First-principles data

formula, system, method, remark, result
rock-salt zinc oxide, -, PBEsol+U, doubtful: it includes the strain energy of another functional's geometry, total energy per atom referenced to the wurtzite (B4) structure 99.12 meV atom⁻¹
SSe₇Sn₄, 2D slab, DFT-HSE06, -, theoretical E_g 1.42 eV